First-principles data

- crystalline Si(001) with a nitrided SiO2 overlayer, regular Si-Si bond with added 2 F (charge 0; 1.3 Å into the Si from the interface; nearest its centre are Si at 1.1 Å, F at 1.2 Å and O at 1.9 Å) in a stack: PBEsol on HSE06 geometries (remark: atoms' shifts narrowly missed their lab check; one small model of the interface) initial-state Si 2p binding-energy shift caused by the defect (one atom 4.3 Å from the defect's centre) -0.06 eV, initial-state Si 2p binding-energy shift caused by the defect (mean over 2 atoms 5.0 Å from the defect's centre) -0.08 eV, initial-state Si 2p binding-energy shift caused by the defect (one atom 5.1 Å from the defect's centre) -0.07 eV, initial-state Si 2p binding-energy shift caused by the defect (one atom 5.2 Å from the defect's centre) -0.12 eV, initial-state Si 2p binding-energy shift caused by the defect (one atom 5.3 Å from the defect's centre) -0.07 eV, initial-state O 1s binding-energy shift caused by the defect (one atom 5.4 Å from the defect's centre) 0.03 eV